First-principles data

r2SCAN meta-GGA predicts that KBa3Bi2H [Imm2] has a formation energy of -1.0 eV/atom.

r²SCAN+rVV10 predicts that CsMg2BiH2 [No. 164] has a formation energy of -0.3 eV/atom.

r²SCAN+rVV10 gives CsSb2Br7 [No. 42] a formation energy of -0.9 eV/atom.

r²SCAN+rVV10 gives MgSbO(BO3) [No. 62] a formation energy of -2.4 eV/atom.

r2SCAN meta-GGA predicts that In2TeSe [R3m] has a formation energy of -0.6 eV/atom.

r²SCAN+D4 predicts that ZnCl2 [I-42d] has a formation energy of -1.4 eV/atom. As measured, it has a formation enthalpy of -415.3 kJ/mol, or -1.435 eV/atom (α, 298 K).

r2SCAN meta-GGA predicts that CdCrO4 (cadmium chromate) [No. 141] has a formation energy of -1.7 eV/atom.

r2SCAN meta-GGA gives Cs2Bi2ZrO6 [R-3] a formation energy of -2.0 eV/atom.